Within r2SCAN meta-GGA, a Ni atom occupying a Co lattice site in CoInSb (#216) (1 of 8 replaced) is found to have a unit-cell parameter a of 6.155 Å, an average distance from the dopant site to its 8 nearest neighbors of 2.683 Å and an atomic volume change ΔΩ/Ω_0 of 0.403 %.
Ga₉Mg₂Zn (#123) was studied in DFT (PBEsol), where its unit-cell parameter a equals 4.121 Å and its cell length c equals 12.33 Å.
Within DFT (PBEsol), an Y atom occupying a Ca lattice site (site 2 of 2) in CaPd₃Si₂ (#44) (1 of 6 replaced) is found to have a unit-cell parameter a of 7.158 Å, a unit-cell parameter b of 9.781 Å, a cell length c of 5.626 Å, an average distance from the dopant site to its 20 nearest neighbors of 3.333 Å and an atomic volume change ΔΩ/Ω_0 of -0.257 %.
Within r2SCAN meta-GGA, Zr2IrP (P21/m) is found to have a unit-cell parameter a of 5.318 Å, a unit-cell parameter b of 3.819 Å, a cell length c of 7.598 Å, a density ρ of 9.262 g/cc, a mean nearest-neighbour distance of 2.610 Å and a conventional unit-cell parameter β of 109.5 degrees.
Within r2SCAN meta-GGA, Nb₇Ti (#139) is found to have a unit-cell parameter a of 4.660 Å, a cell length c of 13.18 Å, a density ρ of 8.099 g/cc, a mean nearest-neighbour distance of 2.834 Å and a shortest interatomic distance of 2.825 Å.
Al₂Mg₆Sr (#123) was studied in r2SCAN meta-GGA, where its unit-cell parameter a equals 4.617 Å and its cell length c equals 10.28 Å.
Within HSE06 hybrid DFT, Ag2In2STe3 (C2) is found to have a unit-cell parameter a of 13.84 Å, a unit-cell parameter b of 6.417 Å, a cell length c of 6.339 Å, a density ρ of 5.653 g/cc, a mean nearest-neighbour distance of 2.637 Å and a conventional unit-cell parameter β of 116.1 degrees.
Be substituting for As in Ge2As2Te5 (P-3m1) (1 in 8) was studied in r²SCAN+rVV10, where its unit-cell parameter a equals 4.078 Å, its cell length c equals 16.97 Å, its average distance from the dopant site to its 6 nearest neighbors equals 3.030 Å and its atomic volume change ΔΩ/Ω_0 equals -1.169 %.